Simulation summary

- Cs2ZnH4 (Pnma), Ba on Cs's site: r2SCAN, against HSE06's band edges deepest defect level measured from the nearest band edge 0.89 eV, depth of the impurity donor level below the bottom of the conduction band 0.89 eV
- I6 Te1 Tl2 (P2_1/c), H interstitial: r2SCAN+rVV10, against HSE06's band edges deepest defect level measured from the nearest band edge 0.88 eV, donor ionisation energy (EC − ED) 0.88 eV, interstitial hydrogen acceptor energy EA − EV 1.34 eV
- O3 Pb2 Rb2 (I2_13), N incorporated on the O sublattice: r2SCAN, against HSE06's band edges deepest defect level measured from the nearest band edge 0.91 eV, donor ionisation energy (EC − ED) 2.55 eV, acceptor level above the VBM 0.91 eV
- H4 Sr1 Zn1 (I4_1/a), interstitial H: r2SCAN, against HSE06's band edges deepest defect level measured from the nearest band edge 1.06 eV, donor ionisation energy (EC − ED) 1.06 eV, interstitial hydrogen acceptor energy EA − EV 2.53 eV
- NaSi (C2/c), interstitial H: r2SCAN, against HSE06's band edges deepest defect level measured from the nearest band edge 0.66 eV, donor ionisation energy (EC − ED) 0.66 eV, interstitial hydrogen acceptor energy EA − EV 1.02 eV